Computed values

At the r2SCAN level, the point defect Hg_Al (site 1 of 2) in ordered Ga0.25Al0.75P (Pmm2, orthorhombic) (1 in 12) (remark: doubtful) shows a substitution energy of 2.8 eV.
According to PBEsol+DMFT, FeIr3Rh12 (P4/mmm, tetragonal) has a largest screened d-shell local moment in the paramagnetic phase of 2.584 μB and a maximum equal-time d-shell moment of 2.853 μB.